Computed values

Within r²SCAN, BaAg2Zn3 [Cmcm, #63] is found to have a density of states at the Fermi level of 0.46 per eV per atom.
CsBiGeS4 [P21/c] was studied in r2SCAN+rVV10, where its mean atoms-in-molecules (AIM) basin volume for Cs equals 38.5 Å³, its mean atoms-in-molecules (AIM) basin volume for Bi equals 22.1 Å³, its mean atoms-in-molecules (AIM) basin volume for Ge equals 12.2 Å³ and its mean atoms-in-molecules (AIM) basin volume for S equals 31.3 Å³.
Cd2MnSe3 [Cc, #9] was studied in r2SCAN+rVV10, where its separation of the two highest valence bands in the VBM spin channel equals 0.01 eV.
Within r²SCAN, Y2RhCu [Amm2] is found to have an ε_2 at 3 eV excluding the intraband (Drude) term of 12 and an ε_2 at 5 eV excluding the intraband (Drude) term of 5.4.
LiPtBi2 [P-3m1] was studied in r²SCAN, where its mean net atomic charge of Li from Bader analysis equals 0.87 e, its mean net atomic charge of Pt from Bader analysis equals -1.06 e and its mean net atomic charge of Bi from Bader analysis equals 0.10 e.
Within r²SCAN, NbWMoMn [F-43m, #216] is found to have a calculated electronic band gap of 0.0 eV.
C5H6O3 [P21/c, #14] was studied in HSE, where its calculated electronic band gap equals 5.5 eV.
ordered Ba0.6Sr0.4Cl2 [R-3m, #166] was studied in r2SCAN+rVV10 shifted to the HSE06 gap, where its refractive index n (λ → ∞) equals 1.70, its high-frequency relative permittivity equals 2.88, its real part of the complex refractive index at 589 nm equals 1.72, its birefringence in the long-wavelength limit equals 0.000, its double refraction for 589 nm light equals 0.000 and its V_d equals 49.
Within r2SCAN+U shifted to the HSE06 gap, LaCr3(BO3)4 [R32] is found to have a n(E ⊥ c) at 589 nm of 1.95 and an index of refraction for c-polarized light (589 nm) of 1.87.
Within r²SCAN, Ba3SrNb2O9 [P63/mmc, #194] is found to have a Ba 5p orbital occupancy per atom of 5.9, a centroid of the occupied Ba 5p PDOS (E_VBM = 0) of -11.07 eV, a Nb 4d orbital occupancy per atom of 2.6, a centroid of the occupied Nb 4d PDOS (E_VBM = 0) of -3.27 eV, an O 2p orbital occupancy per atom of 5.1 and a centroid of the occupied O 2p PDOS (E_VBM = 0) of -1.82 eV.
Within r2SCAN shifted to the HSE06 gap, CoZr6Cl15 [Im-3m] is found to have a direct-transition absorption coefficient α(589 nm) of 15 per μm and a maximum theoretical PV efficiency for a 0.5-micrometer-thick absorber (direct absorption only) of 25.1 %.
Within r²SCAN, TaV5Rh2 [P-4m2, #115] is found to have a DOS at E_F with SOC of 0.53 per eV per atom and a cohesion energy calculated with SO coupling of 5.49 eV atom⁻¹.
Within r²SCAN, Sc2CoPt [P4/mmm] is found to have a magnetic moment on the scandium atom of -0.18 μB, a magnetic moment on the cobalt atom of 1.42 μB and a magnetic moment on the platinum atom of 0.05 μB.
Within r²SCAN, NaPtPaSe3 [Cmcm, #63] is found to have an average volume per atom of 24 Å³/atom.
Within r²SCAN, CaLaFe2Ge4 [P1, #1] is found to have an abs(C_Q) for La of 11.9 MHz and a max. NQR freq. (La) of 2.50 MHz.
Within r2SCAN+rVV10, Ag2Pd3Te8 [C2/m, #12] is found to have an E_form of -0.2 eV atom⁻¹.
Sb2Se3 [P21/c] was studied in HSE, where its calculated electronic band gap equals 1.5 eV. Experiment gives Sb2Se3 (phase not stated) a band gap of 1.2 eV (direct, approximate value).
Within r2SCAN+rVV10, BaSrMgSe3 [Pnma, #62] is found to have a Ba 5p orbital occupancy per atom of 6.0, a centroid of the occupied Ba 5p PDOS (E_VBM = 0) of -12.21 eV, a Se 4p orbital occupancy per atom of 5.4 and a centroid of the occupied Se 4p PDOS (E_VBM = 0) of -1.39 eV.
Within r²SCAN, Ni3Ge [P63/mmc] is found to have a Ni 3d orbital occupancy per atom of 8.9, a mean energy of the filled nickel 3d states measured from the Fermi level of -1.99 eV, a Ge 4s orbital occupancy per atom of 1.5, a mean energy of the filled germanium 4s states measured from the Fermi level of -10.04 eV, a Ge 4p orbital occupancy per atom of 3.1 and a mean energy of the filled germanium 4p states measured from the Fermi level of -4.92 eV.
Within r²SCAN, NiRuTe4 [P21/c] is found to have a DOS at E_F with SOC of 0.08 per eV per atom.
Within r²SCAN, zirconium monogermanide (ZrGe) [Fm-3m, #225] is found to have an ε′(633 nm) of 1.5 and an Im(ε) at 633 nm of 21.
AuSnIrS3 [Cmcm] was studied in r²SCAN, where its V_zz(Sn) equals -16.3 ×10²¹ V/m² and its EFG asymmetry parameter η at the Sn site equals 0.42.
Within r²SCAN, Mg5SnO4(BO3)2 [C2/m, #12] is found to have an O 2p orbital occupancy per atom of 5.2 and a centroid of the occupied O 2p PDOS (E_VBM = 0) of -2.14 eV.
Within r2SCAN+rVV10, CsSrP [P4/nmm, #129] is found to have a closest Sr–P contact distance of 3.05 Å and a closest Cs–P contact distance of 3.51 Å.